Computed values

Within ωB97M-V//r2SCAN+rVV10, the reaction In* + 3 Hhfac(g) → In vacancy holding 3 H + In(hfac)3(g) at a top In atom (originally bonded to 5 O) on bare bixbyite In2O3(111) (1.78 nm² cell) (remark: r2SCAN+rVV10 missed its lab check on which materials etch) is found to have an overall energy of reaction per atom etched of -1.45 eV.

Within HSE06 ΔSCF on r2SCAN geometries, an O atom (neighbours Zn at 1.86 Å (which has 4 O), Zn at 1.87 Å (3 O), Zn at 1.95 Å (4 O); 2.81 Å from the defect) at an O vacancy holding two H (charge 0; as two H on metals; the missing O was bonded to 4 Zn; nearest metals Zn at 1.7 Å, Zn at 1.8 Å, Zn at 2.8 Å, Zn at 2.9 Å and Zn at 3.7 Å) in amorphous Ga-Zn mixed oxide with a molar Ga-to-Zn ratio of 1:5 (remark: not checked against measurements; a learned potential made the glass) is found to have an O 1s XPS binding energy shift vs. the mean over O atoms in the defect-free film of -0.52 eV.

*CHCHCHCO + *O → *CCHCHCO + *OH on Rh(111) was studied in RPBE//rev-vdW-DF2 (remark: not checked against measurements), where its ΔE of reaction with adsorbates at infinite separation equals 0.03 eV.

wurtzite Al₀.₇₅Sc₀.₂₅N co-doped with Be on 4.17% of cation sites and O on 4.17% of anion sites (cell and ions relaxed to zero stress, single Al₃₄Sc₁₂Be₂N₄₆O₂ SQS cell) was studied in PBEsol (remark: the same calculation in r2SCAN+rVV10 missed its lab check), where its electromechanical coupling coefficient k_t² equals 19.4 %.

single Li atom on suspended monolayer h-BN with a six-atom nanopore (one ring missing) was studied in RPBE on r2SCAN+rVV10 geometries (remark: the same calculation in r2SCAN+rVV10 missed its lab check), where its E_sheet + E_free atom − E_sheet+atom at the most stable site equals 3.29 eV and its energy at the global minimum site vs. adatom on the pristine sheet equals -3.35 eV.

Within r2SCAN-D4//ωB97X-D3(BJ), the reaction IrFCl(g) + e⁻ → IrF(g) + Cl⁻(g) (remark: not checked against measurements; includes a large, rough spin-orbit shift) is found to have a thermodynamic threshold (T = 0 K) of 0.70 eV.

Within transition-state theory on rev-vdW-DF2//r2SCAN+rVV10, the reaction Ru(EtCp)(dmpd) → C14H19Ru* + H* (by C-H scission; Ru(EtCp)(dmpd) = (2,4-dimethylpentadienyl)(ethylcyclopentadienyl)ruthenium) at a full inhibitor layer of bis(dimethylamino)dimethylsilane (bound by SiMe2(NMe2)2 → SiC6H17N2* + ½ H2; 1.9 per nm²) on Ru (0001), bare (lateral cell area 1.57 nm², under 10 Pa of gas) (remark: not checked against measurements; an unconfirmed saddle; the inhibitors move aside, over an unknown barrier; with estimated vibrations) is found to have an Arrhenius E_a of the reaction from the adsorbed state at 250 °C of 0.92 eV, a log10 of the rate constant from the adsorbed state in s⁻¹ at 250 °C of 5.1, a log10 k_r (reverse reaction, k_r in s⁻¹) at 250 °C of 7.0 and a log10 of the reaction probability per impingement at T = 250 °C of -8.4.

single Hf adatom on a free-standing pristine InSe monolayer was studied in HSE06+rVV10 on r2SCAN+rVV10 geometries (remark: the same calculation in r2SCAN+rVV10 missed its lab check; the atom pulls one of the sheet's from its place), where its energy at the penetration transition state, referenced to the free atom equals -3.44 eV.

Within HSE06 ΔSCF on r2SCAN+rVV10 geometries, a surface O atom (bonded to H and 2 Al, and to Ru of the adsorbate; donating 2 H bonds to O; level with the adsorbate-free surface's top heavy atom; one of 2 alike) beside the adsorbed product of the step O-H* + Ru(EtCp)2 → O-Ru(EtCp)* + EtCpH on surface-hydroxylated (0001) α-Al₂O₃ (areal density of bridging OH = 15.3 nm⁻²) (surface coverage 0.73 nm⁻²) (remark: its lab check passed, but had no case like this; the product may have lower forms) is found to have a BE(O 1s) relative to E_vac of the surface prior to adsorption (single-line experimental calibration) of 535.54 eV and a ΔBE(O 1s) vs. the substrate peak of 1.39 eV.

The Shockley partial of 90° character in zinc selenide in F-43m (dislocation with b = 1/6⟨112⟩ lying along ⟨110⟩ in the (111) slip plane, lowest-lying core structure located, periodic dipole model, 19 Å between cores) was studied in r2SCAN (remark: not checked against measurements), where its smallest bond angle in the selenium-core dislocation structure equals 97 degrees, its largest bond angle in the Se core equals 121 degrees, its minimum relative change in atomic Voronoi volume at the Se core, relative to bulk equals -3.2 % and its max[(V_Voronoi − V_bulk)/V_bulk] over atoms at the Se core equals 7.3 %.

Within r2SCAN+rVV10, Pca2₁ ZrO₂ with 6.25% Ce on the cation sites ((001) film, ε_xx = ε_yy = +3%, single SQS cell (Zr₃₀Ce₂O₆₄)) is found to have a mean Bader net atomic charge on cerium of 2.42 e, a mean Bader net atomic charge on zirconium of 2.69 e and a mean Bader net atomic charge on oxygen of -1.34 e.

a wurtzite Al₀.₆₇Sc₀.₃₃N(0001) film sandwiched between two Pt(111) electrodes under short-circuit boundary conditions (8 cation planes thick, ordered alloy with zigzag chains of the rarer cation, fcc Pt strained to fit the film, abrupt single-domain model, with 1/3 N removed for each outermost cation at its top interface, polarized toward the top interface) was studied in LDA on r2SCAN+rVV10 geometries (remark: the same calculation in HSE06 missed its lab check; a band edge may be pinned at the Fermi level), where its electron barrier Φ_e at the interface with negative bound polarization charge equals 1.31 eV, its φ_Bn at the interface where P points from the film into the electrode equals 0.06 eV, its hole Schottky barrier height with polarization pointing away from the interface equals 1.09 eV and its p-type SBH (polarization into the interface) equals 2.34 eV.

an adatom of N on free-standing monolayer 2H-MoTe2 was studied in HSE06 (remark: the same atoms are lower as another defect; not checked against measurements), where its formation energy of the neutral defect relative to gas-phase N₂ equals 4.27 eV.

Within optB88-vdW//PBE0-D3(BJ), the gas-phase reaction Ta2Cl10 → 2 TaCl5 (remark: not checked against measurements) is found to have an enthalpy of dissociation at 298 K of 52.4 kJ/mol.

Within ωB97M-V//ωB97X-D3(BJ), the IrCl₃⁻ + NH₂ channel of dissociative attachment to IrCl₃(NH₂) in the gas phase (remark: not checked against measurements; a ground state's spin is unsure) is found to have a thermodynamic threshold (T = 0 K) of -1.02 eV.

Within HSE06 on r2SCAN geometries, a Zn atom (bonded to 5 O; 3.43 Å from the defect) at interstitial H (charge +1; as a hydroxyl; nearest metals Ga at 2.4 Å, In at 2.4 Å, Zn at 2.5 Å, Ga at 2.6 Å and Ga at 2.9 Å) in a-InGaZnO (In:Ga:Zn = 2:3:1) (remark: such values missed their lab check; a learned potential made the glass) is found to have an electric quadrupole interaction constant C_Q(⁶⁷Zn) of 19.7 MHz.